{"formula": "SmHgW2O8(011) surface", "sg": "P-1", "xc": "r2SCAN+rVV10", "surface energy [J/m2]": 0.77}